formula	case	functional	remark	result
vanadium-doped 2H-MoS2 (P63/mmc) at a doping level of 7.7×10²⁰ atoms/cm³ (4.17% Mo-site substitution)	neutral dopants periodically arranged in the layered bulk, cell fixed to the undoped r2SCAN+rVV10 one, spin-orbit interaction omitted	LAK on r2SCAN+rVV10 geometries	not checked against measurements	dopant scattering potential for holes (rms matrix element times cell volume, between states 0.66 Å⁻¹ apart and 0.62 eV from the band edge) 81 eV Å³
zinc-blende SiC (3C, F-43m) with 3.12% Al substitution on the Si sublattice (1.5×10²¹ dopants/cm³)	neutral dopants in a periodic supercell, undoped r2SCAN lattice parameters, without SOC	LAK on r2SCAN geometries	not checked against measurements	dopant scattering potential for holes (rms matrix element times cell volume, between states 0.72 Å⁻¹ apart and 0.16 eV from the band edge) 31 eV Å³
c-Ge (Fd-3m) at a substitutional Al doping level of 6.8×10²⁰ cm⁻³ (atomic fraction 1.56%)	periodically repeated neutral dopants, lattice constants fixed at the undoped r2SCAN values, no SOC, L-point conduction band edge	LAK on r2SCAN geometries	not checked against measurements	dopant scattering potential for holes (rms matrix element times cell volume, between states 0.55 Å⁻¹ apart and 0.38 eV from the band edge) 47 eV Å³
c-Ge (Fd-3m) at a substitutional B doping level of 6.8×10²⁰ cm⁻³ (atomic fraction 1.56%)	periodically repeated neutral dopants, lattice constants fixed at the undoped r2SCAN values, no SOC, L-point conduction band edge	r2SCAN	not checked against measurements	dopant scattering potential for holes (rms matrix element times cell volume, between states 0.55 Å⁻¹ apart and 0.38 eV from the band edge) 41 eV Å³
SiGe (F-43m) at a substitutional B doping level of 7.3×10²⁰ cm⁻³ (Ge-site dopant fraction x = 3.12%)	atomically ordered alloy, neutral dopants on a regular lattice, r2SCAN cell of the dopant-free crystal, SOC off	TASK on r2SCAN geometries	not checked against measurements	dopant scattering potential for holes (rms matrix element times cell volume, between states 0.57 Å⁻¹ apart and 0.34 eV from the band edge) 44 eV Å³
InAs (F-43m) with Ge on 3.12% of the As sites (5.6×10²⁰ cm⁻³)	periodic array of neutral dopants, at the undoped r2SCAN+rVV10 lattice, no spin-orbit coupling	LAK on r2SCAN geometries	not checked against measurements	dopant scattering potential for holes (rms matrix element times cell volume, between states 0.52 Å⁻¹ apart and 0.24 eV from the band edge) 96 eV Å³
As-substituted 2H-MoS2 (P63/mmc, 2.08% of S replaced, N_As = 7.7×10²⁰ cm⁻³)	neutral dopants periodically arranged in the layered bulk, cell fixed to the undoped r2SCAN+rVV10 one, spin-orbit interaction omitted	LAK on r2SCAN+rVV10 geometries	not checked against measurements	dopant scattering potential for holes (rms matrix element times cell volume, between states 0.66 Å⁻¹ apart and 0.62 eV from the band edge) 46 eV Å³
c-Ge (Fd-3m) at a substitutional In doping level of 3.4×10²⁰ cm⁻³ (atomic fraction 0.781%)	periodically repeated neutral dopants, lattice constants fixed at the undoped r2SCAN values, no SOC, L-point conduction band edge	r2SCAN	not checked against measurements	dopant scattering potential for holes (rms matrix element times cell volume, between states 0.48 Å⁻¹ apart and 0.28 eV from the band edge) 81 eV Å³
InAs (space group F-43m) doped with Be to 1.1×10²¹ cm⁻³ (6.25% substitution of In)	periodically repeated neutral impurity, at the pure host's r2SCAN+rVV10 lattice constants, SOC not included	r2SCAN	not checked against measurements	dopant scattering potential for holes (rms matrix element times cell volume, between states 0.73 Å⁻¹ apart and 0.26 eV from the band edge) 10 eV Å³
InAs (F-43m) with Mg on 1.56% of the In sites (2.8×10²⁰ cm⁻³)	periodic array of neutral dopants, at the undoped r2SCAN+rVV10 lattice, no spin-orbit coupling	r2SCAN	not checked against measurements	dopant scattering potential for holes (rms matrix element times cell volume, between states 0.45 Å⁻¹ apart and 0.17 eV from the band edge) 21 eV Å³
3C-SiC (F-43m) with Ga on 1.56% of the C sites (7.6×10²⁰ cm⁻³)	periodic array of neutral dopants, at the undoped r2SCAN lattice, no spin-orbit coupling	TASK on r2SCAN geometries	not checked against measurements	dopant scattering potential for holes (rms matrix element times cell volume, between states 0.62 Å⁻¹ apart and 0.14 eV from the band edge) 25 eV Å³
Ta-substituted 2H-MoTe2 (P63/mmc, 3.12% of Mo replaced, N_Ta = 4.1×10²⁰ cm⁻³)	neutral dopants periodically arranged in the layered bulk, cell fixed to the undoped r2SCAN+rVV10 one, spin-orbit interaction omitted	TASK on r2SCAN+rVV10 geometries	not checked against measurements	dopant scattering potential for holes (rms matrix element times cell volume, between states 0.89 Å⁻¹ apart and 0.13 eV from the band edge) 54 eV Å³
aluminum-doped Si3Ge (P-4m2) containing 3.8×10²⁰ cm⁻³ of substitutional Al_Ge (3.12% of that sublattice)	atomically ordered alloy, neutral dopants on a regular lattice, r2SCAN cell of the dopant-free crystal, SOC off	TASK on r2SCAN geometries	not checked against measurements	dopant scattering potential for holes (rms matrix element times cell volume, between states 0.49 Å⁻¹ apart and 0.25 eV from the band edge) 32 eV Å³
InP (F-43m) at a substitutional C doping level of 3.1×10²⁰ cm⁻³ (P-site dopant fraction x = 1.56%)	periodically repeated neutral impurity, at the pure host's r2SCAN+rVV10 lattice constants, SOC not included	LAK on r2SCAN geometries	not checked against measurements	dopant scattering potential for holes (rms matrix element times cell volume, between states 0.46 Å⁻¹ apart and 0.16 eV from the band edge) 25 eV Å³
InP (space group F-43m) doped with Mg to 1.2×10²¹ cm⁻³ (6.25% substitution of In)	periodically repeated neutral impurity, at the pure host's r2SCAN+rVV10 lattice constants, SOC not included	HSE06 on r2SCAN geometries	not checked against measurements	dopant scattering potential for holes (rms matrix element times cell volume, between states 0.76 Å⁻¹ apart and 0.25 eV from the band edge) 22 eV Å³
Si3Ge (P-4m2) with Ga on 3.12% of the Ge sites (3.8×10²⁰ cm⁻³)	ordered alloy, periodic array of neutral dopants, at the undoped r2SCAN lattice, no spin-orbit coupling	TASK on r2SCAN geometries	not checked against measurements	dopant scattering potential for holes (rms matrix element times cell volume, between states 0.49 Å⁻¹ apart and 0.25 eV from the band edge) 30 eV Å³